Calculations on a vacancy of S in free-standing monolayer MoS2 (2H) under 2% biaxial compression with hybrid DFT (HSE06) (remark: not checked against measurements) yield a formation energy when neutral (from α-S) of 2.55 eV, a formation energy when neutral (Mo-rich) of 1.11 eV and a formation energy when neutral (S-rich) of 2.55 eV.
Calculations on an extra W atom at an in-layer interstitial site of free-standing ML 2H-WS₂ at 4% tensile biaxial strain with rev-vdW-DF2 (remark: not checked against measurements) yield a formation energy when neutral (from bcc W) of 4.14 eV, a formation energy when neutral (W-rich) of 4.14 eV and a formation energy when neutral (S-rich) of 6.49 eV.